With HSE06 hybrid DFT, we obtain for Rb₆ICl₅ (space group C2/m, monoclinic) a calculated minimum direct band gap of 5.46 eV, a calculated electronic band gap E_g with SOC included of 5.21 eV and a calculated minimum vertical band gap in the presence of SOC of 5.21 eV.

With r2SCAN meta-GGA, we obtain for Pt₃Rh₂V (space group Fddd, orthorhombic) a density of states at the Fermi level of 1.05 per eV per atom.